Simulation summary

Silicon on the gallium site (SiGa) (site 1 of 3) in In₃Ga₃Al₂Sb₈ (indium gallium aluminum antimonide) [No. 8] (1 out of 9) was studied in LDA, where its theoretical gap between filled and empty levels equals 0.000 eV.
Pb₆CdSnS₈ (lead cadmium tin sulfide) [No. 10] was studied in LDA, where its theoretical gap between filled and empty levels equals 0.000 eV.
Thallium on the lead site (TlPb) (site 2 of 2) in Pb₆S₅ (lead sulfide) [No. 12] (1 out of 18) was studied in vdW-DF-cx, where its theoretical gap between filled and empty levels equals 0.000 eV.
Within LDA, MgHg₃Te₄ (magnesium mercury telluride) [No. 215] is found to have a theoretical gap between filled and empty levels of 0.000 eV.
Within HISS, a neutral aluminum vacancy (VAl) (site 2 of 7) in Al₇As₂Sb₅ [No. 8] (cell size N_atoms = 42) (remark: doubtful: a hybrid seldom loses a moment, so this one has probably kept a false state from its start) is found to have a theoretical gap between filled and empty levels of 0.000 eV, a net spin moment of the cell of 0.000 μB and a largest spin moment on one atom of 0.370 μB.
Within HSE06, chromium on the iron site (CrFe) in H₄FeO₂Br₂ [No. 12] (1 out of 5) is found to have a theoretical gap between filled and empty levels of 2.589 eV, a net spin moment of the cell of 20 μB and a largest spin moment on one atom of 3.546 μB.
Within LDA, niobium on the hafnium site (NbHf) (site 2 of 3) in a sheet of Hf₃TiS₄Se₄ (1 out of 9) is found to have a theoretical gap between filled and empty levels of 0.000 eV.
Gold on the palladium site (AuPd) in ZrPdAs (zirconium palladium arsenide) [No. 194] (1 out of 12) was studied in BEEF-vdW, where its theoretical gap between filled and empty levels equals 0.000 eV.
Within LDA, indium on the cadmium site (InCd) in stannite-type Cu₂CdGeTe₄ (1 out of 5) is found to have a theoretical gap between filled and empty levels of 0.000 eV.
InCu₃Ga₄O₈ (indium copper gallium oxide) [No. 25] was studied in vdW-DF2, where its theoretical gap between filled and empty levels equals 0.000 eV.
PdFeCl₄ (palladium iron chloride) [No. 82] was studied in r²SCAN, where its theoretical gap between filled and empty levels equals 0.015 eV.
Within HSE06, cerium on the lanthanum site (CeLa) (site 2 of 2) in CaLa₂ZrO₆ (calcium lanthanum zirconium oxide) [No. 146] (1 out of 6) is found to have a theoretical gap between filled and empty levels of 3.557 eV, a net spin moment of the cell of 1 μB and a largest spin moment on one atom of 0.975 μB.
Sr6SiSn2 [P31m] was studied in HSE06 (remark: doubtful: the k-points may have missed a band edge, or a crossing of bands), where its theoretical gap between filled and empty levels equals 0.030 eV.
Within r²SCAN, phosphorus on the nitrogen site (PN) (site 4 of 5) in ScInAl₂N₄ (scandium indium aluminum nitride) [No. 166] (dopant: P, 12.5%) is found to have a theoretical gap between filled and empty levels of 0.000 eV.
Tungsten on the bismuth site (WBi) (next to 3 S) in sulphotsumoite (Bi₃Te₂S) (dopant: W, 16.7%) was studied in revM11 (remark: doubtful: the moment doesn't fit the electron count, so bands are partly filled on this k-mesh), where its theoretical gap between filled and empty levels equals 0.000 eV, its net spin moment of the cell equals 1.5 μB and its largest spin moment on one atom equals 1.833 μB.
Within SOGGA11, In₅NP₂As₂ [No. 8] is found to have a theoretical gap between filled and empty levels of 0.000 eV.
A neutral oxygen interstitial (Oᵢ) in VTaO₄ (vanadium tantalum oxide) [No. 13] (cell size N_atoms = 24) was studied in HSE06, where its theoretical gap between filled and empty levels equals 1.650 eV, its net spin moment of the cell equals 6 μB and its largest spin moment on one atom equals 1.638 μB.
A neutral iodine vacancy (VI) (site 2 of 2) in RbAuI₄O₁₂ [No. 5] (cell size N_atoms = 36) was studied in LDA, where its theoretical gap between filled and empty levels equals 0.938 eV.
Oxygen on the nitrogen site (ON) (site 1 of 2) in Mg₃WN₃ (magnesium tungsten nitride) [No. 63] (dopant: O, 4.17%) was studied in HSE06, where its theoretical gap between filled and empty levels equals 0.000 eV.
Within HSE06+D3(BJ), a neutral bismuth vacancy (VBi) in BiSBr [No. 11] (cell size N_atoms = 24) is found to have a theoretical gap between filled and empty levels of 0.887 eV, a net spin moment of the cell of 1 μB and a largest spin moment on one atom of 0.286 μB.
Fluorine on the chlorine site (FCl) in K₂MnCl₆ (potassium manganese chloride) [No. 225] (1 out of 24) was studied in PBEsol, where its theoretical gap between filled and empty levels equals 1.082 eV.
Zinc on the gallium site (ZnGa) (next to 2 P and 2 Sb) in In₃Ga₂P₃Sb₂ [No. 8] (1 out of 6) was studied in LDA, where its theoretical gap between filled and empty levels equals 0.000 eV.
Within rVV10, In₄Se₃S [No. 25] is found to have a theoretical gap between filled and empty levels of 0.000 eV.
Within HSE06, a neutral antimony vacancy (VSb) (next to 2 Sc and 4 Y) in Y₅Sc₃Sb₈ (yttrium scandium antimonide) [No. 166] (cell size N_atoms = 32) is found to have a theoretical gap between filled and empty levels of 0.000 eV.
Silicon on the antimony site (SiSb) in Li₃SbS₃ [No. 148] (1 out of 4) was studied in AM05, where its theoretical gap between filled and empty levels equals 0.728 eV.
Within HSE06, a neutral interstitial copper atom (Cuᵢ) in Sn₃Ge₂Si₃ [No. 25] (cell size N_atoms = 32) is found to have a theoretical gap between filled and empty levels of 0.000 eV.
Within MS0, a neutral arsenic vacancy (VAs) (6-fold site) in TaAs₂ (tantalum arsenide) [No. 12] (cell size N_atoms = 36) is found to have a theoretical gap between filled and empty levels of 0.000 eV.
Rb₂PdF₂Cl₂ [No. 65] was studied in HSE06, where its theoretical gap between filled and empty levels equals 3.342 eV.
Within HSE06, a neutral silicon vacancy (VSi) (site 8 of 9) in Ge₅Si₉C₂ [No. 6] (cell size N_atoms = 32) is found to have a theoretical gap between filled and empty levels of 0.000 eV.
Germanium on the bismuth site (GeBi) in BiGaO₃ (bismuth gallium oxide) [No. 26] (1 out of 6) was studied in DD-RSH-CAM, where its theoretical gap between filled and empty levels equals 2.094 eV, its net spin moment of the cell equals 1 μB and its largest spin moment on one atom equals 0.181 μB.
Germanium on the boron site (GeB) (site 1 of 2) in YAB (YAl₃B₄O₁₂) (1 out of 8) was studied in DD-RSH-CAM, where its theoretical gap between filled and empty levels equals 4.285 eV and its net spin moment of the cell equals 1 μB.
Cadmium on the zinc site (CdZn) in Hg₄ZnSe₅ (mercury zinc selenide) [No. 119] (1 out of 5) was studied in HSE06, where its theoretical gap between filled and empty levels equals 0.146 eV.